Hartree-Fock run on layered lithium niobite finished: computed band-gap energy = 8.3 eV